Ta4Hf4GeSi8As3SeS3 (#99) / r²SCAN / ΔEf -0.79 eV per atom
SrLaAlVO6 (I-4) / r2SCAN+U / ΔEf -3.31 eV per atom
ScMgNb2Al3 (P-6m2) / r²SCAN / ΔEf -0.29 eV per atom
PdCa7Sr8O16 (#63) / r²SCAN / ΔEf -2.85 eV per atom
Sr32Mg16AlP31 (Cm) / LAK / ΔEf -1.13 eV per atom
Th4Ba2LiRbCO3F12 (#65) / r2SCAN+rVV10 / ΔEf -3.86 eV per atom
Ti15IrO32 (C2) / r2SCAN+U / ΔEf -3.12 eV per atom
GaNH2F2 (#9) / vdW-DF3-opt2 / ΔEf -1.49 eV per atom
La3CS2 (I4/mmm) / r2SCAN+rVV10 / ΔEf -1.67 eV per atom
Au2Ca2O7 (#74) / r²SCAN / ΔEf -1.23 eV per atom
Sc4CsB4O2N (#160) / r²SCAN / ΔEf -1.69 eV per atom
Pt5Ir3P3 (#47) / r²SCAN / ΔEf -0.38 eV per atom
HfGe7Si4Se24 (#1) / r2SCAN+rVV10 / ΔEf -0.43 eV per atom
KNd2Co2Si2 (P4/nmm) / r2SCAN+rVV10 / ΔEf -0.52 eV per atom
AlAu2Sc (#225) / DFT-LDA / ΔEf -0.77 eV per atom
Al3InTe6 (#145) / r2SCAN+rVV10 / ΔEf -0.50 eV per atom
ZnAl (P63/mmc) / r2SCAN+rVV10 / ΔEf 0.04 eV per atom
Ag2NiHf4Te (#63) / r²SCAN / ΔEf -0.24 eV per atom
Ti9CsB12Sb6 (#162) / r2SCAN+rVV10 / ΔEf -0.83 eV per atom
Be9Zn3As4Te6 (C222) / HSE / ΔEf -0.32 eV per atom
Pd3Ta2Te5 (#62) / rev-vdW-DF2 / ΔEf -0.39 eV per atom
Pt16Mg7Ca6 (#225) / r²SCAN / ΔEf -0.81 eV per atom
Mo3ZrN6 (#193) / r²SCAN / ΔEf -0.75 eV per atom
Zr4Ge3Si (#25) / r²SCAN / ΔEf -0.89 eV per atom
WTeO6 (#148) / r2SCAN+U / ΔEf -1.60 eV per atom
Al2CoCuO6 (#146) / r2SCAN+U / ΔEf -2.08 eV per atom
CuCo7Zr4 (#166) / r²SCAN / ΔEf -0.19 eV per atom
In2Be15Ge15N32 (#1) / r2SCANh / ΔEf -0.69 eV per atom
Sc16Sb15Te (#229) / r2SCAN+rVV10 / ΔEf -1.16 eV per atom
Ca4SnSe2S3 (P4/nmm) / r²SCAN / ΔEf -2.00 eV per atom
TaReO6 (P21) / r²SCAN / ΔEf -2.27 eV per atom
CsCr6Te8 (P-3) / GGA-PBEsol / ΔEf -0.16 eV per atom